Computed values

Crystal, System, Method, Remark, Result
gaseous SiH3(OPh), name: (phenoxy)silane, B2GP-PLYP-D3(BJ)//ωB97X-D3(BJ), not checked against measurements; the ion is at best metastable, adiabatic electron affinity EA_ad -0.80 eV; VDE of the anion 1.29 eV
gaseous HfCp(OMe)2, name: (cyclopentadienyl)dimethoxohafnium, ωB97M-V//ωB97X-D3(BJ), not checked against measurements; more diffuse functions might bind the anion more; the ion is at best metastable, adiabatic electron affinity EA_ad -0.01 eV; VDE of the anion 0.03 eV
gaseous GeCl(NMe3), name: chloro(trimethylamine)germanium, ωB97M-V//ωB97X-D3(BJ), not checked against measurements, adiabatic EA (anion relaxes to weakly associated fragments) 0.42 eV
gaseous AuO, name: gold monoxide, ωB97M-V//ωB97X-D3(BJ), "not checked against measurements; unsure, as CCSD(T) disagrees; may be wrong, to judge by measurements", adiabatic electron affinity EA_ad 2.07 eV
gaseous GaMe2(NHMe), name: dimethyl(methylamido)gallium, r2SCAN-D4//ωB97X-D3(BJ), not checked against measurements; the ion is at best metastable, adiabatic electron affinity EA_ad -0.16 eV; VDE of the anion 0.56 eV
gaseous BBr, name: boron monobromide, PBE0-D3(BJ)//ωB97X-D3(BJ), not checked against measurements, adiabatic electron affinity EA_ad 0.37 eV; VDE of the anion 0.65 eV
gaseous CH2FCl, name: chlorofluoromethane, ωB97M-V//ωB97X-D3(BJ), not checked against measurements, adiabatic EA (anion relaxes to weakly associated fragments) 0.30 eV
gaseous AlF3(PMe3), name: trifluoro(trimethylphosphine)aluminium, B2GP-PLYP-D3(BJ)//ωB97X-D3(BJ), not checked against measurements; the ion is at best metastable; a dipole-bound anion wouldn't show in this basis, adiabatic EA (anion relaxes to weakly associated fragments) -0.37 eV